Calculations on CsNa2TlCl4 in P2/m, #10 with PET-OMat-S (machine-learned potential) yield a lowest optical phonon at the zone centre (negative if imaginary) of 26.36 cm⁻¹.